Calculations on the (110) surface of Hf2MnIn (P4/mmm) (6.6 Å film) with GGA-PBEsol yield a surface formation energy of 1.86 J/m².
With optPBE-vdW, we obtain for the (010) surface of Na2TlAs (P21/m) (4.5 Å film) (remark: doubtful: it includes the strain energy of another functional's geometry) a surface formation energy of 0.39 J/m².
With SevenNet-0 (machine-learned potential), we obtain for the (100) surface of CaNiSb2 (P4/nmm) (8.6 Å film) a surface formation energy of 0.38 J/m².
With r2SCAN+rVV10, we obtain for the (110) face of SrGaP (Pnma) (7.7 Å thick film) a surface formation energy of 0.96 J/m².
With r²SCAN, we obtain for the (100) face of Co3Si (I4/mmm) (3.5 Å thick film) (remark: doubtful: it includes the strain energy of another functional's geometry) a surface formation energy of 2.02 J/m².
With HSE, we obtain for the (001) face of Ta4NbC5 (I4/m) (8.9 Å thick film) (remark: doubtful: it includes the strain energy of another functional's geometry) a surface formation energy of 1.66 J/m².
Calculations on the (100) surface of ScFeGe (I4/mmm) (7.8 Å film) with GGA-PBEsol yield a surface formation energy of 2.14 J/m².
Calculations on the (100) surface of Fe2MnGeN (I4/mcm) (7.7 Å film) with vdW-DF2 (remark: not the ground state; doubtful: it includes the strain energy of another functional's geometry) yield a surface formation energy of 0.92 J/m².
Calculations on the (111) surface of Y6In2C (Fm-3m) (22.4 Å film) with MACE-MPA-0 (machine-learned potential) yield a surface formation energy of 0.96 J/m².
With r2SCAN+D3(BJ), we obtain for the (101) surface of LiLuS2 (I41/amd) (9.5 Å film) a surface formation energy of 0.76 J/m².
With PET-OMat-S (machine-learned potential), we obtain for the (110) face of Y3PdCu2 (P4/mmm) (4.9 Å thick film) a surface formation energy of 0.83 J/m².
Calculations on the (110) face of HfZr4Zn5 (P4/mmm) (9.3 Å thick film) with HISS (remark: doubtful: it includes the strain energy of another functional's geometry) yield a surface formation energy of 1.98 J/m².
Calculations on the (110) face of anti-post-perovskite V3PN (11.7 Å thick film) with GGA-PBEsol yield a surface formation energy of 2.46 J/m².
With HSE03, we obtain for the (11-20) face of GaAlAsSb (R3m) (4.2 Å thick film) (remark: doubtful: it includes the strain energy of another functional's geometry) a surface formation energy of 0.47 J/m².
Calculations on the (110) face of HgZnSe2 (I-42d) (10.4 Å thick film) with Stillinger-Weber (force field) yield a surface formation energy of 0.72 J/m².
Calculations on the (110) face of monoclinic hafnia (10.8 Å thick film) with GGA-PBEsol yield a surface formation energy of 1.48 J/m².
Calculations on the (111) surface of La6In2N (Fm-3m) (11.6 Å film) with r²SCAN yield a surface formation energy of 0.80 J/m².
Calculations on the (001) face of CaMgGe (Pnma) (8.3 Å thick film) with HSE yield a surface formation energy of 0.86 J/m².
With r²SCAN, we obtain for the (101) face of FeCo3Ga2 (P4/mmm) (5.4 Å thick film) (remark: doubtful: the reference from which the result counts may be unsound) a surface formation energy of 2.46 J/m².
Calculations on the (001) surface of Au3In (Pmmn) (15.4 Å film) with r²SCAN yield a surface formation energy of 0.65 J/m².
With HISS, we obtain for the (001) face of SrAuP (P213) (13.1 Å thick film) (remark: doubtful: it includes the strain energy of another functional's geometry) a surface formation energy of 0.81 J/m².
With r²SCAN, we obtain for the (100) face of Ta2NiGe (P21/m) (9.6 Å thick film) a surface formation energy of 2.56 J/m².
Calculations on the (110) face of Zr6N5 (C2/m) (9.3 Å thick film) with r2SCAN+SOC (remark: doubtful: it includes the strain energy of another functional's geometry) yield a surface formation energy of 2.33 J/m².
With r²SCAN, we obtain for the (100) face of In3PAs2 (Imm2) (4.3 Å thick film) a surface formation energy of 0.50 J/m².
With r²SCAN, we obtain for the (311) face of copper germanide (Cu3Ge) (Pm-3m) (6.6 Å thick film) a surface formation energy of 1.29 J/m².
Calculations on the (11-20) face of Nb2WCN2 (P-6m2) (8.8 Å thick film) with GGA-PBEsol yield a surface formation energy of 2.99 J/m².
Calculations on the (001) face of CaMgAuAl (C2/m) (15.1 Å thick film) with GGA-PBEsol yield a surface formation energy of 1.01 J/m².
With HSE, we obtain for the (11-20) face of ZnAlSbTe (R3m) (8.7 Å thick film) a surface formation energy of 0.44 J/m².
With HSE, we obtain for the (001) face of MgZrCo (Cmcm) (11.9 Å thick film) (remark: doubtful: it includes the strain energy of another functional's geometry) a surface formation energy of 1.68 J/m².
Calculations on the (010) face of LaRhGe (C2/m) (8.8 Å thick film) with PET-MAD-S 1.6 (machine-learned potential) yield a surface formation energy of 1.36 J/m².
Calculations on the (010) surface of In4PAs3 (Cm) (8.5 Å film) with SevenNet-0 (machine-learned potential) yield a surface formation energy of 0.42 J/m².
With HSE, we obtain for the (001) face of strontium chromate (SrCrO4) (I41/a) (9.2 Å thick film) a surface formation energy of 0.36 J/m².